{"compound": "BaCaBi", "space_group": "#139", "method": "SevenNet-0 (machine-learned potential)", "ΔEf [eV atom⁻¹]": -0.72}
{"compound": "ordered Ge₀.₅Si₂.₅N₄", "space_group": "#82", "system": "+0.8% biaxial strain in the (001) plane", "method": "PBE", "unit-cell edge length a [Å]": 6.588, "cell parameter along the c axis [Å]": 6.529, "density ρ [g/cm3]": 3.810, "mean nearest-neighbor separation [Å]": 1.763, "shortest N nearest-neighbour distance [Å]": 1.745, "maximum first-shell N–neighbour separation r_max [Å]": 1.851}
{"compound": "SnGeSiS₆", "space_group": "#9", "system": "-2% biaxial strain in the (001) plane", "method": "r²SCAN", "remark": "doubtful", "hole effective mass (harmonic mean over directions) [m₀]": 1.104}
{"compound": "Sn", "space_group": "#194", "method": "GFN1-xTB (tight binding)", "remark": "without LO-TO splitting", "ω_max(Γ) [cm-1]": 221, "expt.": "Sn (β-Sn, I41/amd): highest zone-centre phonon 126.6 cm⁻¹ (Γ5 mode, zero-pressure value of fit to pressure data, Raman spectroscopy)"}